{"formula": "near-interface O vacancy in the nitrided SiO2/4H-SiC system on the polar (0001) and (000-1) faces", "case": "interface 2: nitrided SiO2/4H-SiC(000-1), C face, depth into amorphous SiO2: 1.5 Å, site coordination: 2 Si", "xc": "HSE06", "remark": "one site in one model", "total spin magnetization in charge state +2 [μB]": 0.00, "smallest Si-Si interatomic distance across the vacant site (charge state +2) [angstrom]": 3.99}
{"formula": "reaction Ru(C6H6)(chd)* → Ru(cyclo[CH2CHCHCHCHCH])(C6H6)* + H* on Ru/Si-terminated CsCl-type RuSi(110)", "case": "chd: 1,3-cyclohexadiene", "xc": "r2SCAN+rVV10//rev-vdW-DF2", "remark": "the same calculation in rev-vdW-DF2 missed its lab check", "reaction barrier measured from the adsorbed reactant [eV]": 0.62, "transition-state energy relative to the gas-phase reactant [eV]": -0.37}
{"formula": "α-aluminium oxide", "case": "nitrogen at an interstitial site (N_i), charge +3, atom: N with 3 O at 1.42 to 1.46 Å and 2 Al at 2.19 to 2.29 Å, part of the defect", "xc": "r2SCAN ΔSCF", "remark": "such values missed their lab check; metastable, as the same atoms form a lower defect", "N 1s core-level shift with respect to N_O in the -1 charge state [eV]": 11.71, "initial-state component of the N 1s XPS chemical shift, referenced to nitrogen substituting for oxygen in the -1 charge state [eV]": 11.79, "core-hole screening contribution to the N 1s binding-energy shift with respect to substitutional N_O with charge -1 [eV]": -0.08}
{"formula": "a-GaZnO (Ga:Zn = 2:1)", "case": "H atom (neighbours Zn at 1.77 Å (which has 4 O), Ga at 1.95 Å (4 O); nearest O at 2.10 and 2.25 Å) with the most spin in its sphere at an O vacancy holding two H (charge +1; as two H on metals; the missing O was bonded to 2 Ga and 2 Zn; nearest metals Ga at 2.2 Å, Zn at 2.4 Å, Ga at 2.4 Å, Zn at 2.6 Å and Ga at 3.6 Å)", "xc": "LAK on r2SCAN geometries", "remark": "a learned potential made the glass; this form is never the stable one in HSE06", "s-orbital spin population in the atom's PAW sphere [electrons]": 0.222}
{"formula": "melt-quenched amorphous InGaZnO4 (quench rate 3 K/ps)", "case": "Zn atom (bonded to 4 O; 3.46 Å from the defect) at an O vacancy (charge +2; the missing O was bonded to 2 In and 1 Zn; nearest metals In at 2.2 Å, Zn at 2.5 Å, Ga at 2.9 Å, In at 3.4 Å and Zn at 3.5 Å)", "xc": "r²SCAN", "remark": "such values missed their lab check; a learned potential made the glass", "electric quadrupole interaction constant C_Q(⁶⁷Zn) [MHz]": -29.1, "quadrupolar asymmetry parameter ηQ": 0.69}
{"formula": "tetragonal (P42/nmc) phase of ZrO2 doped with Al on 18.8% of cation sites, with 4.69% of the O sites vacant for charge compensation", "case": "relaxed lattice parameters and positions (zero stress), one Zr26Al6O61 SQS, no configurational averaging", "xc": "HSE06 on r2SCAN+rVV10 geometries", "remark": "not checked against measurements; the polar phase is strongly distorted; the tetragonal cell is distorted, and is tetragonal only on average", "HOMO energy relative to the polar Pca2_1 phase, anion-aligned [eV]": -0.02, "conduction band minimum relative to that of the polar Pca21 phase (aligned at the anions) [eV]": 0.04}
{"formula": "dissociation of adsorbed SiFI into SiF* and I* on Si-terminated CoSi2(111)", "xc": "rev-vdW-DF2", "Si-I bond length in the transition state (breaking bond) [angstrom]": 3.52, "magnitude of the imaginary frequency at the transition state in the rigid-slab approximation [1/cm]": 113, "total net Bader charge of the adsorbed species in the TS geometry [e]": -0.08, "zero-point energy correction to the forward activation energy [eV]": -0.02}
{"formula": "bare Ru(0001)", "case": "pivalic acid adsorbed, 1.01 nm² cell", "xc": "transition-state theory on r2SCAN+rVV10", "Arrhenius activation energy Ea,des for desorption of the intact molecule, T = 250 °C [eV]": 1.21, "lg(A/s⁻¹) for desorption of the undissociated molecule, T = 250 °C": 17.4, "base-10 logarithm of the rate constant for desorption of the intact molecule in s⁻¹ at 150 °C": 3.0, "base-10 logarithm of the rate constant for desorption of the intact molecule in s⁻¹ at 250 °C": 5.8, "base-10 logarithm of the rate constant for desorption of the intact molecule in s⁻¹ at 350 °C": 7.6, "base-10 logarithm of the rate constant for desorption of the intact molecule in s⁻¹ at 450 °C": 8.9}
{"formula": "wurtzite ZnO doped with 50% Mg on the cation sites", "case": "(0001) film, in-plane biaxial strain -1%, a single quasi-random Zn24Mg24O48 configuration", "xc": "LDA", "remark": "the same calculation in r2SCAN+rVV10 missed its lab check", "ε∞,⊥": 3.67, "high-frequency relative permittivity ε∞ along c": 3.77}
{"formula": "monoclinic hafnium dioxide", "sg": "P2_1/c, no. 14", "case": "tungsten replacing hafnium (WHf), spin-1 center in the -2 charge state, symmetry close to C1", "xc": "PBEsol on HSE06 geometries", "remark": "this charge is never the stable one", "net spin magnetization summed over all Hf sites [electrons]": 0.12, "net spin magnetization summed over all O sites [electrons]": 0.49, "net spin magnetization summed over all W sites [electrons]": 1.39}
{"formula": "SiO2(101) (α-cristobalite, 4.9 single silanols/nm²)", "case": "band of the Si-O stretch of O bonded to Mo and Si (one mode per cell) at the reacting site after the step O-H* + Mo(NtBu)2(NMe2)2 → O-Mo(NtBu)2(NMe2)* + HNMe2, slab model with a cell area of 1.6 nm²", "xc": "r2SCAN+rVV10", "remark": "the product may have lower forms", "⟨d⟩ of the stretching bonds [angstrom]": 1.598, "longitudinal Cartesian force constant between the bonded atoms [eV/Å²]": 26.8, "share of the assigned vibration in the band [%]": 38}
{"formula": "Ca1 Pt1 Si1", "sg": "Pnma, no. 62", "case": "r2SCAN-relaxed structure, b < a < c", "xc": "HSE06", "ballistic-limit conductance per cross-sectional area, current crossing the (111) plane [×10¹⁵ S/m²]": 0.502}
{"formula": "wurtzite AlN", "sg": "P63mc", "case": "Si on N's site, net spin 1 μB at charge +4 and 2 μB at charge +3", "xc": "HISS", "remark": "it has rearranged away from the named sites; one charge is never the lowest (negative U); an unsure charge correction; one vibration describes it poorly; such barriers missed their lab check, and real ones can be far lower", "non-radiative electron-capture barrier by Marcus theory, starting from charge state +4 [eV]": 1.46, "activation barrier for capture of a hole at charge +3, Marcus model [eV]": 0.01}
{"formula": "Ge in place of one Ir atom 0.7 Å below the stepped Ir(211) surface", "xc": "r2SCAN+rVV10 on rescaled rev-vdW-DF2 geometries", "remark": "the same calculation in rev-vdW-DF2 missed its lab check on pure metals", "energy to replace one iridium atom with germanium using the elemental solids as reservoirs [eV]": -1.09, "ΔE_seg (this site minus the equivalent site at 4.6 Å depth) [eV]": -1.61}
{"formula": "reaction of aqueous HF with Si(SiH3)3-H (a cluster model of silicon) that breaks the Si-H bond", "case": "3 extra explicit H2O, [etchant] = 1 M, direct route, no adduct", "xc": "ωB97M-V/SMD//B3LYP-D4", "remark": "this method missed its lab check", "Gibbs free energy of association of the separated reactants into the reactant complex at 25 °C [kJ/mol]": 31.5, "Gibbs free energy of activation for Si–F bond formation, Si–H bond cleavage and 4 H transfers at 25 °C relative to the separated reactants [kJ/mol]": 106.3, "Gibbs free energy change from the separated reactants to the product complex at 25 °C [kJ/mol]": -22.6}
{"formula": "H transfer from adsorbed SiHOH to the Mo/Si-terminated tetragonal MoSi2(110) surface to give SiOH* and H*", "xc": "r2SCAN+rVV10//rev-vdW-DF2", "remark": "the same calculation in rev-vdW-DF2 missed its lab check", "reaction barrier measured from the adsorbed reactant [eV]": 0.75}
{"formula": "α-quartz GeO2", "sg": "P3121", "case": "vacancy of O, charge +1, spin 1/2, about C1 symmetry, nucleus: Ge with 4 O at 1.74 to 1.75 Å, 3.18 Å from the atom with the most spin", "xc": "HSE06", "remark": "this charge is never the stable one; the isotropic part lacks core polarization", "isotropic ⁷³Ge hyperfine constant [MHz]": -24.6, "anisotropic ⁷³Ge hyperfine coupling constant b (A∥ = a + 2b) [MHz]": -1.13}
{"formula": "(K, Ta) co-doped Ruddlesden-Popper Sr2TiO4 (1 K on Sr sites and 1 Ta on Ti sites per 4 formula units)", "case": "lowest arrangement found, stress-free, space group Pmm2, the ideal Ruddlesden-Popper cell's axes a ≤ b, single domain at 0 K and fixed strain", "xc": "r2SCAN+rVV10 with PBEsol's Born charges and ε∞", "remark": "this method missed its lab check", "secant permittivity along b between ±1 MV/cm": 72.6, "field-induced polarization along b at 1 MV/cm [μC cm⁻²]": 6.34, "volumetric capacitive energy density at 1 MV cm⁻¹ along b [J/cm³]": 3.04}
{"formula": "Rh2Sb", "sg": "Pnma", "case": "r2SCAN structure, axes b < a < c", "xc": "HSE06 + Boltzmann transport with a constant mean free path", "remark": "the same calculation in r2SCAN missed its lab check", "normal Hall coefficient at 295 K (low field along a, negative for n-type conduction) [×10⁻¹⁰ m³/C]": 0.574, "ordinary RH (B ∥ b, B → 0, 295 K) [×10⁻¹⁰ m³/C]": 9.88, "low-field ordinary Hall coeff. (295 K, B ∥ c, n-type negative) [×10⁻¹⁰ m³/C]": 4.16, "direction-averaged initial slope dρ_H/dB of the ordinary Hall resistivity at 295 K (negative if electron-like) [×10⁻¹⁰ m³/C]": 4.87}
{"formula": "dissociative attachment of a free electron to RhF2Cl (gas phase, products RhF2⁻ and Cl)", "xc": "B2GP-PLYP-D3(BJ)//ωB97X-D3(BJ)", "remark": "not checked against measurements", "reaction threshold energy from thermochemistry at 0 K [eV]": -0.66}
{"formula": "calcium- and tantalum-codoped wurtzite GaN, with 4.17% and 2.08% of cation sites occupied, respectively", "case": "relaxed lattice parameters and positions (zero stress), one Ga45Ca2TaN48 SQS, no configurational averaging", "xc": "GGA-PBEsol", "remark": "not checked against measurements", "thickness coupling coefficient kt² [%]": 1.9}
{"formula": "amorphous indium gallium zinc oxide with an atomic ratio of In:Ga:Zn = 2:2:1", "case": "Zn atom (neighbours O at 1.95, 1.95, 1.97 and 2.06 Å; H at 2.03 Å; nearest metal Zn at 2.92 Å; 2.03 Å from the defect) at interstitial H (charge 0; as H on metal; nearest metals Zn at 2.0 Å, Zn at 2.1 Å, Ga at 2.8 Å, Zn at 2.9 Å and Ga at 3.0 Å)", "xc": "LAK on r2SCAN geometries", "remark": "a learned potential made the glass; this form is never the stable one in HSE06", "s-orbital spin population in the atom's PAW sphere [electrons]": -0.008, "p-orbital spin population in the atom's PAW sphere [electrons]": -0.006, "d-projected spin population within the atomic PAW sphere [electrons]": 0.029}
{"formula": "an O vacancy near the interface of orthorhombic Hf0.5Zr0.5O2(100) on amorphous SiO2", "case": "4.5 Å into the orthorhombic Hf0.5Zr0.5O2 from interface 2, at a site bonded to 1 Hf + 2 Zr", "xc": "HISS", "remark": "one site in one model; a metastable level in HSE06; the same calculation in HSE06 missed its lab check", "trap energy above the o-Hf0.5Zr0.5O2 valence band maximum, 0/-1 transition [eV]": 5.85, "trap energy above the o-Hf0.5Zr0.5O2 valence band maximum, -1/-2 transition [eV]": 5.93}
{"formula": "silicon (Si)", "case": "defect pair of hydrogen at an interstitial site and substitutional indium (H_i–In_Si), most stable geometry for each charge state", "xc": "HSE06", "remark": "it may have changed its form", "strain-induced change in formation energy of the defect in charge state 0, most favourable orientation, (001) biaxial strain of +2% [meV]": -322, "change in defect formation energy at +1% strain under uniaxial stress along [110] for charge state 0, most favorable orientation [meV]": -85}
{"formula": "amorphous In-Zn oxide (In:Zn = 2:1)", "case": "Zn atom (neighbours O at 1.94, 1.95, 2.02 and 2.05 Å; H at 1.85 Å; nearest metal Zn at 2.75 Å; 1.85 Å from the defect) at interstitial H (charge 0; as H on metal; nearest metals Zn at 1.8 Å, Zn at 1.9 Å, Zn at 2.4 Å, In at 2.6 Å and In at 2.9 Å)", "xc": "LAK on r2SCAN geometries", "remark": "a learned potential made the glass; the structure isn't a minimum in HSE06; the isotropic part lacks core polarization; this form is never the stable one in HSE06", "Fermi contact term a_iso for ⁶⁷Zn [MHz]": -49.7, "⁶⁷Zn hyperfine principal value (smallest in magnitude) [MHz]": -40.6, "principal ⁶⁷Zn hyperfine coupling constant of intermediate magnitude [MHz]": -46.1, "largest-magnitude ⁶⁷Zn A-tensor principal component [MHz]": -62.5}
{"formula": "loss of a C atom from CC(O)O* to the Mo(110) surface, leaving CO2* + C*", "xc": "optB88-vdW//rev-vdW-DF2", "remark": "not checked against measurements", "ΔE of reaction with adsorbates at infinite separation [eV]": -0.47}
{"formula": "MnP-type nickel monosilicide", "sg": "Pnma, no. 62", "case": "vacancy-assisted diffusion of substitutional silver on nickel sites, path: the lowest for long-range travel", "xc": "r²SCAN", "remark": "not checked against measurements", "barrier height for migration [eV]": 2.63}
{"formula": "Rh(111) (clean surface)", "case": "surface Rh atom (bonded to 9 Rh, and to S of the adsorbate; 0.1 Å above the adsorbate-free surface's top heavy atom; one of 2 alike) beside reacted EtSH (split into C2H5S (on Rh) and H (on Rh)), adsorption density 1.01 nm⁻²", "xc": "r2SCAN on r2SCAN+rVV10 geometries", "remark": "other products may be lower", "Rh Bader charge (ground state) [e]": 0.01, "net Bader charge of the core-ionized rhodium atom, core-hole charge included [e]": -0.10}
{"formula": "diamond-cubic Ge", "sg": "Fd-3m", "case": "interstitial O, at the measured lattice, charge 0, C1 but nearly C2 symmetry, local vibrational mode: the highest of 2, an asymmetric Ge-O-Ge stretch", "xc": "r²SCAN", "harmonic wavenumber shift Δν on substituting ¹⁸O for ¹⁶O at the defect's oxygen site [1/cm]": -44.4}
{"formula": "Ru2 Si1", "sg": "Pnma, no. 62", "case": "silicon self-interstitial (Si_i)", "xc": "RPBE", "remark": "the same calculation in r2SCAN missed its lab check on diffusion in compounds; a lower path may exist", "Em (∥ a) [eV]": 0.94, "activation energy for diffusion along a (formation + migration), stoichiometric crystal at 300 °C [eV]": 3.74, "migration barrier along the a axis relative to the lowest metastable state on the path [eV]": 0.35, "migration energy Em (∥ b) [eV]": 0.76, "activation energy for diffusion along b (formation + migration), stoichiometric crystal at 300 °C [eV]": 3.56, "Em along c [eV]": 0.84}
{"formula": "polar o-phase of ZrO2 (Pca2₁)", "case": "(011)-oriented film, 0% biaxial strain", "xc": "r²SCAN", "remark": "not checked against measurements", "a [angstrom]": 5.286, "unit-cell parameter b [angstrom]": 5.071, "lattice parameter c [angstrom]": 5.097}
{"formula": "4H-SiC", "sg": "P63mc", "case": "Zn on Si's site, 4H polytype, charge 0, spin 1, on the hexagonal site of Si, about Cs symmetry, nucleus: Si with 4 C at 1.87 to 1.90 Å, 3.71 Å from the atom with the most spin, mean of 2 alike", "xc": "DD-PBE0 on HSE06 geometries", "integrated spin magnetization in the atom's Voronoi volume [electrons]": 0.011}